First-principles data

Q: What does PBEsol give for rhombohedral HfBaCCl in R3m, #160?
A: The density of states N(E) averaged over approximately EF ± 0.2 eV is 0.367 states/eV per atom and the average Fermi velocity is 4.947 10⁵ m/s.

Q: What does LDA give for a (100)-oriented surface of orthorhombic ordered PdGe0.5Si0.5 in Pmn21, #31 (7.0 Å film)?
A: The density of states N(E) averaged over approximately EF ± 0.2 eV is 0.357 states/eV per atom.